First-principles data

* gas-phase ligand-exchange TS for ZnCl2 + SiH2Cl2 → ZnHCl + SiHCl3, reaction path with spin multiplicity 1: ωB97X-D3(BJ) d(Zn–Cl) of the breaking bond 2.42 angstrom, Zn-Cl Mayer bond order (breaking bond) 0.44, d(Si–H) of the breaking bond 1.62 angstrom, Si-H Mayer bond order (breaking bond) 0.53, length of the developing zinc–hydrogen bond 1.73 angstrom, Mayer bond order (MBO) of the Zn–H bond being formed 0.40
* reactant complex of the gas-phase protolysis Ni(acac)2 + CH3OH → Ni(CH3O)(acac) + Hacac, triplet; Hacac: acetylacetone (enol), acac: acetylacetonate: PW6B95-D3(BJ)//ωB97X-D3(BJ) (ωB97X-V for some structures) (remark: not checked against measurements; a ground state's spin is unsure) relative enthalpy ΔH at 298 K (isolated reactants taken as zero) -53.3 kJ/mol
* InGaZnO4:Ti (R3m, 11.1% substitution on the Zn site, [Ti] = 1.4×10²¹ cm⁻³), crystal with separate Ga and Zn layers, neutral dopants in a periodic supercell, undoped r2SCAN lattice parameters, without SOC: LAK on r2SCAN geometries (remark: the same calculation in HSE06 missed its lab check) computed ΔE_g on doping (host-like band edges) 0.192 eV
* S replacing Al at the coincidence heterointerface of NiAl(110) and the Si-terminated (111) face of 3C-SiC, interfacial solute density of one atom per 1.16 nm², 10:14 surface cells in coincidence at 10.9°, SiC side strained by 1.4% and -0.6%: RPBE (remark: the same calculation in r2SCAN missed its lab check; an idealized interface, with no sites tried inside the SiC) ΔW_sep per solute atom (Rice-Wang), solute on the NiAl fracture surface, negative for embrittlement -0.25 eV
* dissociative electron attachment to gas-phase CdF2 yielding CdF⁻ + F: CCSD(T)//ωB97X-D3(BJ) (remark: not checked against measurements) thermochemical threshold at 0 K 2.24 eV
* otherwise Cl-covered Si(001)-2×1, reaction SiF4(g) → SiF3* + F* (dissociative adsorption) at the two atoms of one dimer (bare Si and bare Si), 2.36 nm² cell: transition-state theory on HSE06-D3(BJ)//r2SCAN+rVV10 with a ωB97M-V cluster correction (remark: r2SCAN+rVV10 missed its lab check on barriers) log10 reaction rate (s⁻¹ per free site, from the gas, 1 Torr, 400 °C) 0.7, log10 reaction rate (s⁻¹ per free site, from the gas, 1 Torr, 600 °C) 1.0, log10 reaction rate (s⁻¹ per free site, from the gas, 1 Torr, 800 °C) 1.3, log10 reaction rate (s⁻¹ per free site, from the gas, 1 Torr, 1000 °C) 1.5, log10 surface reaction rate constant (s⁻¹, from the adsorbed state, 400 °C) 8.1, log10 surface reaction rate constant (s⁻¹, from the adsorbed state, 600 °C) 8.8
* amorphous In-Ga-Zn oxide (In:Ga:Zn = 1:3:2), Ga atom (neighbours O at 1.87, 1.88 and 1.89 Å; H at 1.56 Å; nearest metal Ga at 2.97 Å; 1.56 Å from the defect) at an O vacancy holding two H (charge +1; as two H on metals; the missing O was bonded to 1 In, 1 Ga and 2 Zn; nearest metals Ga at 1.7 Å, Zn at 1.9 Å, Zn at 2.3 Å, In at 2.8 Å and Zn at 3.5 Å): DFT (r2SCAN) (remark: a learned potential made the glass; this method's Ga and In couplings were 30 to 70% too small in two measured radicals; the isotropic part lacks core polarization; this form is never the stable one in HSE06) isotropic hyperfine coupling a_iso of gallium-69 82.4 MHz, principal ⁶⁹Ga hyperfine coupling constant of smallest magnitude 77.1 MHz, intermediate-magnitude ⁶⁹Ga A-tensor principal component 78.6 MHz, ⁶⁹Ga HFC tensor principal value of greatest magnitude 91.6 MHz
* Sc3P [Pnma], r2SCAN structure, axes c < a < b: DFT (PBEsol) ⟨v_F⟩ 1.31 ×10⁵ m/s
* H in place of O in a stack of (010) monoclinic HfO2 between (110) W electrodes, 1.5 Å from the terminating plane of the electrode at interface 1, local bonding 1 Hf + 2 W, density per area 9.4×10¹³ cm⁻²: DFT (PBEsol) (remark: one site in one model; includes another atom's leaving its site; only its sign was checked against measurements) change in electron barrier height, ΔΦ_B,n (positive = higher EWF) 0.00 eV
* Si vacancy near the interface of pseudomorphic Si0.75Ge0.25 on Si(001), depth 3.4 Å in Si0.75Ge0.25 from interface 1, 4 Si nearest neighbours: hybrid DFT (HSE06) (remark: one site in one model; a nearby site is lower; a lower state of another sort isn't counted; this method missed its lab check; includes rebonding) mass-weighted displacement ΔQ between charge states 0 and -2 9.8 amu^½ Å
* near-interfacial V_O defect with one H atom added, a-Al2O3 on a-In3GaZn2O8, at a depth of 0.4 Å in amorphous Al2O3 from interface 1: HISS (remark: one site in one model; shallow levels aren't counted; the passivant doesn't stay bonded at the defect; includes a wider rearrangement of the stack; its depth differs with its charge) stable charge q between the valence and conduction band edges of a-In3GaZn2O8 3 e
* (001) face of bare monoclinic WO3, ordered monolayer of the carboxylic acid C19H38O2 (R-COOH → RCOO* + H*, R = octadecyl, H* on a surface anion), areal density 3.69 nm⁻², 2-molecule supercell: rev-vdW-DF2 (remark: protons moved, so the layer isn't quite the equation's product) count of tail torsion angles in the gauche state 0 per cell, mean number of adsorbate–substrate bonds 1 per molecule, mean molecule–substrate oxygen–tungsten bond distance 2.23 angstrom
* gaseous Pd(allyl)H⁻, doublet, anion of: (allyl)hydridopalladium: ωB97X-D3(BJ) minimum center–ligand bond length r(Pd–C) 2.151 angstrom, longest Pd–C distance from the central atom to a ligand 2.311 angstrom, center-to-ligand Pd-H separation 1.658 angstrom, H-Pd-allyl angle 149 degrees
* surface-mediated loss of the CH3CH(CH3)NCHCHNC(CH3)CH3 ligand, Co(CH3CH(CH3)NCHCHNC(CH3)CH3)* → Co* + CH3CH(CH3)NCHCHNC(CH3)CH3*, on Al/Co-terminated CoAl(110): harmonic transition-state theory on optB88-vdW//rev-vdW-DF2 (remark: the same calculation in rev-vdW-DF2 missed its lab check on barriers; the saddle has no imaginary mode on a rigid slab; the program warned about an electronic state) base-10 logarithm of the forward reaction rate constant in s⁻¹ at 200 °C 2.2, base-10 logarithm of the forward reaction rate constant in s⁻¹ at 300 °C 4.1, base-10 logarithm of the forward reaction rate constant in s⁻¹ at 400 °C 5.4
* SrTiO3 in its perovskite form, stress-free, space group Cc, pseudocubic axes a ≤ b ≤ c: r2SCAN+rVV10 (remark: not checked against measurements; functionals disagree on whether it's polar; the soft mode is very sensitive to the pseudopotentials; the cell is polar, so this may be a frozen ferroelectric's response; its symmetry isn't settled; omits the quantum motion that keeps real SrTiO3 non-polar) ionic dipole moment per unit volume from formal charges 8.6 μC/cm2
* BaSb2 [#11], r2SCAN-optimized geometry with lattice parameters b < a < c: HSE06 + Boltzmann transport with a constant relaxation time (remark: the same calculation in r2SCAN missed its lab check on Hall coefficients for a constant mean free path; without dispersion, so weakly bound layers or chains may lie too far apart; its Fermi surface is small, so slight doping could change this greatly; this method found a gap on its coarse mesh, which may be false) ordinary R_H at 295 K (low-field limit, directional average, negative if electron-like) -1690 ×10⁻¹⁰ m³/C
* thermal ALD of Ni2Si on Ni-terminated δ-Ni2Si(100) (axes b < a < c) from Ni(dmap)2, then SiH3N(CH3)2, doses: 10 Pa for 2 s then 100 Pa for 10 s, with 5 s purges, dmap: 1-dimethylamino-2-propoxide: a mean-field microkinetic model on RPBE//rev-vdW-DF2 (worse than guessing on published processes) (remark: this model missed its lab check; growth from the precursor alone may be false; the model has no sink for the precursor's carbon, so any that stays limits growth; saturation is unsure, as dense layers rebuild the surface; no growth of Ni2Si, with solid C favoured; that may be false, as this functional puts deposition too far uphill; not yet steady) net GPC (Ni, 100 °C) 0.00 atoms/nm², net GPC (Si, 100 °C) 0.0077 atoms/nm², net GPC (Ni, 200 °C) 0.00 atoms/nm², net GPC (Si, 200 °C) 0.0089 atoms/nm², net GPC (Ni, 300 °C) 0.0091 atoms/nm², net GPC (Si, 300 °C) 0.018 atoms/nm²
* gas-phase dissociation ZnMe2(NMe3)⁺ → ZnMe2⁺ + NMe3: ωB97M-V//ωB97X-D3(BJ) (remark: not checked against measurements) E_diss at 0 K 1.88 eV
* amorphous In-Ga-Zn oxide (In:Ga:Zn = 3:1:1), O atom (bonded to 3 In and 1 Zn; 3.69 Å from the defect) at an O vacancy (charge +2; the missing O was bonded to 2 In and 2 Zn; nearest metals In at 2.2 Å, In at 2.3 Å, Zn at 2.4 Å, Zn at 2.8 Å and Zn at 3.0 Å): DFT (r2SCAN) (remark: such values missed their lab check; a learned potential made the glass) ¹⁷O QCC (C_Q) -2.24 MHz, quadrupolar asymmetry 0.39
* reaction Mo((CH3)3CN)(N(CH3)2)* → Mo(N(CH3)2)* + (CH3)3CN* on Si-terminated hexagonal MoSi2(10-11): rev-vdW-DF2 (remark: this method missed its lab check; the saddle has no imaginary mode on a rigid slab) forward activation barrier from the adsorbed reactant 0.27 eV
* gas-phase reaction PEt → P + Et: CCSD(T)//PBE0-D3(BJ) ΔH_diss(298 K) of the bond 244.9 kJ/mol
* gaseous In(NCO)2, name: bis(isocyanato)indium: ωB97X-D3(BJ) zero-point energy 0.703 eV, lowest vibrational frequency in the harmonic approximation 28 cm^-1, ω_max (harmonic) 2318 cm^-1
* the gas-phase reaction Rh(acnac)3 + H2 → RhH(acnac)2 + Hacnac, acnac: 4-methylamino-3-penten-2-onato: PBE0-D3(BJ) (remark: not checked against measurements; oxidative addition wasn't searched) enthalpy of activation at 298 K (one step, relative to separated reactants) 177.3 kJ/mol, activation entropy at 298 K and 1 bar for a single step, relative to separated reactants -99 J/(mol K)
* the gas-phase oxidative addition PtCl2(CO) + SiH4 → PtH(SiH3)Cl2(CO): r2SCAN-D4//ωB97X-D3(BJ) (remark: the same calculation in ωB97M-V missed its lab check on transition metals' reaction enthalpies; a species has a lower, rearranged form; the bond is only partly broken in the product) heat of reaction ΔH at 298 K -129.4 kJ/mol
* Br-transfer step from adsorbed SiH3Br to the Mo(110) surface, SiH3Br* → SiH3* + Br*: harmonic transition-state theory on r2SCAN+rVV10//rev-vdW-DF2 (remark: the same calculation in rev-vdW-DF2 missed its lab check on barriers; it probably has a faster way to split; no saddle, as the path falls straight to the products) base-10 logarithm of the forward reaction rate constant in s⁻¹ at 200 °C 11.3, base-10 logarithm of the forward reaction rate constant in s⁻¹ at 300 °C 11.5, base-10 logarithm of the forward reaction rate constant in s⁻¹ at 400 °C 11.7, log10 of the reverse rate constant in s⁻¹ at 300 °C, per site at unit coverages 0.5, base-10 logarithm of the reactive sticking coefficient at 300 °C 0.0
* parallel bilayer of CdI2-type ZnCl2 on H-MoTe2 in AbA CaB stacking, stacking order: bottom → top, anions: uppercase, in-plane lattices: strained to match: optB86b-vdW (remark: not checked against measurements; sensitive to the choice of valence shells) E_rel (reference: AbA BcA stacking) 10.38 meV per unit cell, vdW gap d_vdW (atomic plane to atomic plane) 3.430 angstrom
* Mo2N [#141], randomly placed Cl atoms on N sites, 12.0 defects per 100 lattice sites, i.e. 36% of the N sublattice: DFT (PBEsol) (remark: the perfect host distorts too; even the perfect host changes shape in PBEsol, so it may not keep this structure; the lattice partly rebuilt itself on relaxing; a cell changed shape, which a film might not allow; not fully relaxed) typical Cl–Cl NN distance 2.76 angstrom, typical interatomic distance from chlorine to the closest nitrogen atom 2.79 angstrom, typical interatomic distance from chlorine to the closest molybdenum atom 2.36 angstrom, typical N–N NN distance 2.87 angstrom, typical interatomic distance from nitrogen to the closest molybdenum atom 2.05 angstrom, typical Mo–Mo NN distance 2.63 angstrom
* reaction Ir(C2H4)2(Cp)* → Ir(cyclo[CCHCHCHCH])(C2H4)2* + H* on Ir(111): optB88-vdW//rev-vdW-DF2 (remark: the same calculation in rev-vdW-DF2 missed its lab check; the barrier may be too low, as DFT didn't follow the whole path; no saddle, as the path falls straight to the products) energy of the highest point on the proposed path relative to the adsorbed reactant 0.16 eV, E_max of the proposed path vs. gas-phase reactant -0.96 eV
* SiO2(101) surface (α-cristobalite) bearing 4.9 OH/nm² as single silanols, reaction O-Hf(C5H5)(NMe2)2* → O-HfH(C5H5)(NMe2)* + MeN=CH2 (β-hydride elimination; following O-H* + HfCp(NMe2)3 → O-Hf(C5H5)(NMe2)2* + HNMe2; the grafted Hf is bonded to one O of the surface), 1.63 nm² surface cell: r2SCAN+rVV10 R(Hf-H) in the transition-state geometry, new bond 1.87 angstrom, TS bond length of the C–H bond that is cleaved 1.91 angstrom, TS bond length of the Hf–N bond that is cleaved 2.92 angstrom, lower bound on the size of the imaginary frequency along the reaction coordinate at the TS 75 cm^-1
* clean TiN(100) surface, WF6 adsorbed on a full inhibitor layer of aniline (bound by aniline → C6H6N* + ½ H2; 4.5 per nm²), in-plane cell area 1.78 nm², pressure of the gas 10 Pa: transition-state theory on optB88-vdW//r2SCAN+rVV10 (remark: not checked against measurements; with estimated vibrations) log₁₀ of the equilibrium fractional surface coverage of the undissociated molecule at 400 °C, reactions excluded -7.7
* hydroxylated monoclinic ZrO2(-111) with 4.5 bridging OH nm⁻², HfCl4 adsorbed on a full inhibitor layer of acetylacetone (enol) (bound by Hacac + OH* → C5H7O2* + H2O; 3.0 per nm²), less one molecule per cell,, in-plane cell area 1.33 nm², pressure of the gas 10 Pa: transition-state theory on r2SCAN+rVV10 (remark: not checked against measurements; the reference layer relaxed to a lower form; with estimated vibrations) log₁₀ of the equilibrium fractional surface coverage of the undissociated molecule at 250 °C, reactions excluded 0.0
* single Pb adatom on freestanding single-layer h-BN with an B-centred tetravacancy (central B and its three neighbours removed): rev-vdW-DF2 on r2SCAN+rVV10 geometries (remark: the same calculation in r2SCAN+rVV10 missed its lab check) adsorption energy at the most stable site, relative to the isolated atom (positive = bound) 1.03 eV, energy relative to an adatom on the pristine sheet at its deepest site -0.54 eV